α-Al2O3 [R-3c], F on O's site next to N on O's site, charge -1, spin 1/2, about C1 symmetry, nucleus: O with 4 Al at 1.86 to 1.90 Å, 1.87 Å from the atom with the most spin / DFT-HSE06 (remark: this charge is never the stable one; the sign means little, as η is near 1) / ¹⁷O quadrupole coupling constant: -1.96 MHz / quadrupole asymmetry parameter: 0.99